compound  space group  theory  remark  mixing enthalpy with respect to R-3m Cr2Ir2C and R-3m Cr2Co2C [meV/atom]
Cr4Co3IrC2  Cm, no. 8  DFT-r2SCAN  doubtful: it includes the strain energy of another functional's geometry  10.69